Simulation summary

crystal, space group, measured, theory, remark, formation energy [eV per atom]
hexagonal AgGa6Pt, "P-6m2, No. 187", -, HSE06, -, -0.03
hexagonal Cu2Pt3Sr, "P6/mmm, No. 191", -, PET-OMat-S (machine-learned potential), -, -0.53
MoCu4Al, Cmmm, -, MS-PBEl, -, 0.02
rhombohedral AuBrCa2O2, "R-3m, No. 166", -, LDA, -, -2.40
rhombohedral AlCuSr2, "R3m, No. 160", -, PBEsol, -, -0.12
trigonal Mg2PbS3, "P-3m1, No. 164", -, LDA, doubtful: it includes the strain energy of another functional's geometry, -1.21
tetragonal Au5Cu, "P4/mmm, No. 123", -, MACE-MPA-0 (machine-learned potential), -, -0.02
orthorhombic BeCd4SSe4, "Imm2, No. 44", -, PBEsol, -, -0.58
Ta2TiMoSi4, Pmm2, -, OFR2, -, -0.28
cubic AgInZr6, "Pm-3, No. 200", -, LDA, -, -0.21
cubic MoPdTiZr, "F-43m, No. 216", -, PET-MAD-S 1.6 (machine-learned potential), -, -0.38
rhombohedral B6Ti2W, "R-3m, No. 166", -, HSE06, -, -0.86
BiYO3, R-3, -, rVV10, -, -2.54
hexagonal Au2Cu3In, "P-6m2, No. 187", -, vdW-DF-cx, doubtful: it includes the strain energy of another functional's geometry, 0.12
cubic magnesium monosulfide (MgS), "F-43m, No. 216", MgS (Fm-3m): formation enthalpy -84.39 kcal/mol (298 K), rev-vdW-DF2, -, -1.57
tetragonal Ba4PbSe4Te, "I4/m, No. 87", -, r²SCAN, -, -1.98